Task: estimate the r²SCAN+rVV10 result for the reaction Se-Se + H2 → Se-H + H-Se of one molecule with one Se-Se bond in amorphous phase of As2Se3 (at one 2.36 Å bond picked as typical, with the attacked Se bonded to 1 Se and 1 As, and the leaving Se to 1 Se and 1 As at an angle of 97° to the bond, at the transition state) (remark: a learned potential made the glass; other bonds change too).
Answer: q_Bader(attacked Se) -0.10 e, net atomic charge of the leaving Se from Bader analysis -0.44 e, atoms-in-molecules (AIM) net charge of the molecule's attacking hydrogen -0.13 e and net Bader charge on the transferring H 0.10 e